InGaZnO4 in a low-density amorphous state at 5.24 g/cm³, Zn atom (bonded to 4 O at 1.89 to 2.02 Å), sample 4, generated by quenching, no defect introduced; LAK on r²SCAN geometries (remark: such values missed their lab check; a learned potential made the glass; the sign means little, as η is near 1); ⁶⁷Zn NQCC (C_Q): 20.3 MHz